Simulation summary

1. rutile TiO$_2$, at 4.5 GPa: GGA-PBE H − H(Fd$\bar{3}$m) -376.4 meV per atom
2. SiO2 (I41/amd), at 1.5 GPa: rSCAN (remark: doubtful: it includes the strain energy of another functional's geometry) H − H(Fd$\bar{3}$m) 92.52 meV per atom